At the r2SCAN meta-GGA level, Rh2CdGe [P4/mmm] shows a compression modulus of 169 GPa.